| crystal | system | theory | remark | ΔE‡ relative to the separated reactants [eV] |
|---|---|---|---|---|
| amorphous SiO2 with 4.1 OH per nm² | reaction Ru(PhEt)(Et-chd) → Ru(PhEt)* + Et-chd (with further changes of bonds; Ru(PhEt)(Et-chd) = (1-ethyl-1,4-cyclohexadiene)(ethylbenzene)ruthenium), 1.45 nm² cell | ωB97M-V//r²SCAN+rVV10 | r2SCAN+rVV10 missed its lab check on barriers; a higher saddle may lie on the way; a lower path may exist; one patch of a glass that a learned potential made; other bonds change too; the products lie above the transition state; the slab has a lower form | 0.39 |